DFT results

Calculations on NiTi4Hf2Sb (Pm, no. 6) with HSE12s yield a near-Fermi-level density of states (DOS, window half-width ≈ 0.2 eV) of 0.715 states/eV per atom.